Computed values

## cubic CoU (I213, No. 199)
r2SCAN meta-GGA results
shear modulus: 71.5 GPa
Young's modulus: 193 GPa
Poisson ratio: 0.35
density: 16.1 g/cm³
hydrostatic bulk modulus: 211 GPa
universal anisotropy index: 1.5
measured: density = 15.37 g/cm³ (body-centered cubic)

## triclinic C6H6KLiO7 (P-1, No. 2)
r2SCAN+rVV10 results
shear modulus: 15.0 GPa
Young's modulus: 38.6 GPa
Poisson ratio: 0.29
density: 1.99 g/cm³
hydrostatic bulk modulus: 23.2 GPa
universal anisotropy index: 3.8